[r2SCAN+rVV10] Cs2NaAu3Bi2 in R3m: shear modulus of elasticity = 3.2 GPa, Young's modulus = 9.2 GPa
[r2SCAN+U] Fe8O9 in R-3: largest site-resolved magnetic moment = 3.97 μB, magnetization = 0.00 T, E(lowest non-FM order) − E(FM) = -72 meV per magnetic atom